Computed values

At the LAK level, LaO₈ScTa₂ (C222) (remark: doubtful: it includes the strain energy of another functional's geometry) shows an energy of mixing from ScTaO4 and LaTaO4 in the I-4m2 structure of 13.51 meV/atom.